DFT results

Al2O3 on (0001)-oriented GaN, model's 21 Al atoms bonded to five O in the amorphous Al2O3 in a stack
functional: PBEsol on HSE06 geometries
remark: atoms' shifts narrowly missed their lab check; one small model of the interface; the glass has partly ordered; the frozen core made Al's shifts 12% off in test molecules
mean initial-state Al 2p BE shift vs. the mean line inside the a-Al2O3: 0.07 eV
minimum Al 2p binding energy shift without final-state screening, measured from the average line inside the amorphous Al2O3: -0.47 eV
maximum initial-state Al 2p binding energy minus the corresponding average inside the amorphous Al2O3: 0.72 eV